{"formula": "Bi3O2Se3", "sg": "I4/mmm", "xc": "r2SCAN + spin-orbit coupling", "remark": "The undoped crystal's own electrons and holes change the coefficient by 10 μV/K or more up to 10¹⁹ per cm³ at 300 K, up to 10²⁰ at 600 K and up to 10²⁰ at 900 K, and the second set's often at heavier doping and lower temperature too. Those values, of which some even have their sign reversed, hang on the gap, and on giving electrons and holes the same relaxation time. r2SCAN usually makes a gap too narrow. HSE06 gives these bands a gap of 0.38 eV", "undoped Seebeck coefficient with scattering by density of states (300 K) [μV/K]": -303, "undoped Seebeck coefficient with scattering by density of states (600 K) [μV/K]": -180, "undoped Seebeck coefficient with scattering by density of states (900 K) [μV/K]": -133}
{"formula": "Nb2FePtSn2", "sg": "I-42d", "case": "holes", "xc": "r2SCAN + spin-orbit coupling", "remark": "The undoped crystal's own electrons and holes change the coefficient by 10 μV/K or more up to 10¹⁸ per cm³ at 600 K and up to 10¹⁹ at 900 K, and the second set's often at heavier doping and lower temperature too. Those values, of which some even have their sign reversed, hang on the gap, and on giving electrons and holes the same relaxation time. HSE06 gives these bands a gap of 1.08 eV", "Seebeck coefficient at 600 K (doping 1e+18 per cm³) [μV/K]": 473, "Seebeck coefficient at 600 K (doping 1e+19 per cm³) [μV/K]": 550, "Seebeck coefficient at 600 K (doping 1e+20 per cm³) [μV/K]": 357, "Seebeck coefficient at 600 K (doping 1e+21 per cm³) [μV/K]": 173}
{"formula": "rhombohedral MoS2", "xc": "HSE06 + spin-orbit coupling", "undoped carriers of each sign (900 K) [per cm³]": 2.5e+16}
{"formula": "NaC4N3", "sg": "P-1", "xc": "DFT-r2SCAN", "vibrational free energy (50 K) [meV/atom]": 116, "vibrational free energy (100 K) [meV/atom]": 113, "vibrational free energy (200 K) [meV/atom]": 102, "vibrational free energy (298 K) [meV/atom]": 84, "vibrational free energy (600 K) [meV/atom]": -2, "vibrational free energy (1000 K) [meV/atom]": -165}
{"formula": "RuGa2", "sg": "Fddd", "xc": "r2SCAN + spin-orbit coupling", "remark": "The undoped crystal's own electrons and holes change the coefficient by 10 μV/K or more up to 10¹⁹ per cm³ at 600 K and up to 10¹⁹ at 900 K, and the second set's often at heavier doping and lower temperature too. Those values hang on the gap, and on giving electrons and holes the same relaxation time. HSE06 gives these bands a gap of 0.59 eV", "undoped conductivity over relaxation time (c, 300 K) [×10¹⁸ per Ω m s]": 0.015, "undoped conductivity over relaxation time (c, 600 K) [×10¹⁸ per Ω m s]": 0.49, "undoped conductivity over relaxation time (c, 900 K) [×10¹⁸ per Ω m s]": 2.0}
{"formula": "Ba2ZrTiS6", "sg": "R-3m", "case": "electrons", "xc": "r2SCAN + spin-orbit coupling", "remark": "The undoped crystal's own electrons and holes change the coefficient by 10 μV/K or more up to 10¹⁸ per cm³ at 300 K, up to 10¹⁹ at 600 K and up to 10²⁰ at 900 K, and the second set's often at heavier doping and lower temperature too. Those values hang on the gap, and on giving electrons and holes the same relaxation time. r2SCAN usually makes a gap too narrow. HSE06 gives these bands a gap of 0.64 eV", "Seebeck coefficient at 900 K (doping 1e+18 per cm³) [μV/K]": -61, "Seebeck coefficient at 900 K (doping 1e+19 per cm³) [μV/K]": -96, "Seebeck coefficient at 900 K (doping 1e+20 per cm³) [μV/K]": -160, "Seebeck coefficient at 900 K (doping 1e+21 per cm³) [μV/K]": -90}
{"formula": "BaAg2SiSe2S2", "sg": "C2", "xc": "r2SCAN+rVV10", "mean on site force constant (Ag) [N/m]": 49, "mean on site force constant (Ba) [N/m]": 62, "mean on site force constant (Si) [N/m]": 270, "mean on site force constant (Se) [N/m]": 124, "mean on site force constant (S) [N/m]": 134}
{"formula": "PbS3", "sg": "P21/m", "xc": "r2SCAN + spin-orbit coupling", "remark": "The undoped crystal's own electrons and holes change the coefficient by 10 μV/K or more up to 10¹⁸ per cm³ at 600 K and up to 10¹⁹ at 900 K, and the second set's often at heavier doping and lower temperature too. Those values hang on the gap, and on giving electrons and holes the same relaxation time. r2SCAN usually makes a gap too narrow. HSE06 gives these bands a gap of 0.60 eV", "undoped Seebeck coefficient (best conducting, 300 K) [μV/K]": 45, "undoped Seebeck coefficient (best conducting, 600 K) [μV/K]": 35, "undoped Seebeck coefficient (best conducting, 900 K) [μV/K]": 31, "undoped Seebeck coefficient (second, 300 K) [μV/K]": -207, "undoped Seebeck coefficient (second, 600 K) [μV/K]": -134, "undoped Seebeck coefficient (second, 900 K) [μV/K]": -98}
{"formula": "CuTiO3", "sg": "P-1", "xc": "DFT-r2SCAN", "remark": "without LO-TO splitting", "highest zone-center phonon [cm⁻¹]": 734}
{"formula": "LaMgGa", "sg": "P-62m", "xc": "r2SCAN + spin-orbit coupling", "remark": "The undoped crystal's own electrons and holes change the coefficient by 10 μV/K or more up to 10²⁰ per cm³ at 300 K, up to 10²¹ at 600 K and up to 10²¹ at 900 K, and the second set's often at heavier doping and lower temperature too. Those values, of which some even have their sign reversed, hang on the overlap, and on giving electrons and holes the same relaxation time. r2SCAN can close a real gap. HSE06 gives these bands no gap", "undoped conductivity over relaxation time (300 K) [×10¹⁸ per Ω m s]": 23, "undoped conductivity over relaxation time (600 K) [×10¹⁸ per Ω m s]": 28, "undoped conductivity over relaxation time (900 K) [×10¹⁸ per Ω m s]": 36}
{"formula": "CaSi2B2O8", "sg": "Pnma", "case": "at 600 K", "xc": "DFT-r2SCAN", "lattice thermal conductivity [W/(m K)]": 3.9, "isotopically pure lattice thermal conductivity [W/(m K)]": 4.0, "lattice thermal conductivity in 100 nm grains [W/(m K)]": 3.3, "lattice thermal diffusivity [mm²/s]": 1.2, "isochoric heat capacity [MJ/(m³ K)]": 3.26, "heat capacity weighted anharmonic linewidth percent of frequency": 2.4}
{"formula": "Sr3Ir4Sn4", "sg": "I-43m", "xc": "PBEsol + spin-orbit coupling", "phonon-limited resistivity at 300 K [μΩ cm]": 140.0}
{"formula": "Pd5AgP", "sg": "P4/mmm", "xc": "DFT-r2SCAN", "zero point swelling [% of volume]": 0.44, "volume at 300 K [Å³/atom]": 15.47, "density at 300 K [g/cm³]": 10.29, "static bulk modulus [GPa]": 165, "bulk modulus at 0 K [GPa]": 161, "bulk modulus at 300 K [GPa]": 154}
{"formula": "LaPtGa", "sg": "Pnma", "xc": "DFT-r2SCAN", "rms displacement along one axis at 0 K (La) [Å]": 0.038, "rms displacement along one axis at 0 K (Pt) [Å]": 0.035, "rms displacement along one axis at 0 K (Ga) [Å]": 0.045}
{"formula": "RbMnBr3", "sg": "P63/mmc", "xc": "r2SCAN+U+rVV10", "remark": "without LO-TO splitting", "highest zone-center phonon [cm⁻¹]": 230}
{"formula": "BaGa2Te2Se2", "sg": "Cccm", "xc": "r2SCAN+rVV10", "percent change of axes for 1 percent of volume (a)": 0.20, "percent change of axes for 1 percent of volume (b)": 0.39, "percent change of axes for 1 percent of volume (c)": 0.41}